According to DFT-r2SCAN, F impurity at the bcc-Mo Σ13(431)[-111] STGB (solute swapped for a Mo atom 1.3 Å from the plane of the boundary, one per 1.01 nm² of boundary area) (remark: this method missed its lab check) has a segregation energy from a substitutional site in bulk Mo (negative if bound) of -1.70 eV.